First-principles data

KScHf2O6 (space group Amm2, #38), at 15 GPa / DFT (PBEsol) / hole mass (harmonic mean over directions) 1.663 m_e
osbornite (titanium nitride), +1.6% uniaxial strain along [111], other dimensions held / PET-OMAD-S (machine-learned potential) / energy relative to the unstrained cell 3.437 meV/atom / uniaxial stress, positive in tension 7.309 GPa